First-principles data

1. cubic RhCo3C (Pm-3m): r²SCAN (remark: doubtful) E_f 0.20 eV/atom
2. rhombohedral Sb2B3N3P2 (R3m): PET-OMat-S (machine-learned potential) (remark: doubtful: it includes the strain energy of another functional's geometry) E_f 0.20 eV/atom
3. tetragonal Mn3Co4Si (I4/mmm): r²SCAN+rVV10 E_f -0.34 eV/atom
4. hexagonal Hf3Zr3RuBi2 (P-62m): LDA E_f -0.40 eV/atom
5. rhombohedral PdAgSn6 (R-3): r²SCAN+rVV10 (remark: doubtful: it includes the strain energy of another functional's geometry) E_f 0.00 eV/atom
6. SrScAgTe3 (Cmcm): MACE-MPA-0+D3(BJ) (machine-learned potential) E_f -1.12 eV/atom
7. orthorhombic ZrVW (Imma): r²SCAN E_f -0.08 eV/atom
8. orthorhombic Ni5Cu3 (Cmmm): GAM E_f 0.05 eV/atom